DFT results

Q: What does r²SCAN give for a slab model of the (101) surface of Pb2AlHf5 (~7 Å thick, outermost Pb replaced by Bi)?
A: The WF is 3.63 eV.

Q: What does r2SCAN+SOC give for a (0001) slab of CrSi2-type niobium digermanide (9.0 Å thick film)?
A: The WF is 4.29 eV.

Task: estimate the HSE result for the (001) surface of CrB-type SrGe [Cmcm] (18.6 Å film).
Answer: WF 2.77 eV

Task: estimate the GGA-PBEsol result for a (0001) slab of Sn3AgAu3 [R-3, no. 148] (11.5 Å thick film).
Answer: WF 4.32 eV

Q: What does GGA-PBEsol give for a (11-20) slab of SnFeLa2O6 [R-3, no. 148] (8.7 Å thick film) (remark: not the ground state; doubtful: the cell's symmetry or starting geometry may have kept it from a lower structure)?
A: The WF is 4.13 eV.

Q: What does r²SCAN give for the (110) surface of Y2ZnIn [Fm-3m] (10.3 Å film)?
A: The WF is 3.71 eV.

Q: What does GGA-PBEsol give for a (100) slab of Sn5Mo [I4/mcm, no. 140] (3.6 Å thick film)?
A: The WF is 4.39 eV.

Task: estimate the GGA-PBEsol result for a (001) slab of Fe4Mn [I4/mmm, no. 139] (7.0 Å thick film).
Answer: WF 4.05 eV

Q: What does BEEF-vdW give for a (110) slab of MoNb8 [I4/mmm, no. 139] (13.8 Å thick film)?
A: The WF is 4.68 eV.

Task: estimate the GGA-PBEsol result for the (100) surface of V3Cu [Cmmm] (9.2 Å film).
Answer: WF 3.93 eV

Task: estimate the HSE result for a (100) slab of CuNiZr2 [P21/m, no. 11] (9.9 Å thick film).
Answer: WF 3.84 eV

Q: What does HSE give for a (100) slab of SnNi2Hf2 [P42/mnm, no. 136] (3.5 Å thick film)?
A: The WF is 3.87 eV.

Task: estimate the HSE result for a (101) slab of In5ZnMg4 [P4/mmm, no. 123] (6.3 Å thick film).
Answer: WF 3.97 eV

Q: What does HSE give for a (110) slab of RuZrSb [F-43m, no. 216] (6.6 Å thick film)?
A: The WF is 3.82 eV.

Q: What does GGA-PBEsol give for Ta substituting for Mo (site 3 of 3) in a sheet of W2Mo3Se10 (16.7% Ta)?
A: The WF is 5.35 eV.

Task: estimate the GGA-PBEsol result for a (110) slab of AlIr2Ta2Sb [I-42d, no. 122] (4.3 Å thick film).
Answer: WF 4.46 eV